ordered W₀.₅Mo₀.₅SeTe in P6̄m2, No. 187, under uniaxial strain of +0.75% in the [11̄00] direction / LAK / CBM effective mass 0.46 m₀
Ga3AlN2As2 in Cmm2, +2% biaxial strain in the (001) plane / PBE+D3 / elastic strain energy 4.711 meV per atom / direction-averaged in-plane stress σip (positive for tension) 2.634 GPa
tetragonal ZrO₂, under uniaxial strain of +2% in the [100] direction / GGA-PBEsol / static k value 108; vs lab value: unstrained ZrO2 (tetragonal, P42/nmc): static permittivity 26 (ceramic, 298 K, at 100 kHz)
CuCo in P6₃/mmc, No. 194 / EAM (force field) / average volume per atom 11 Å³ per atom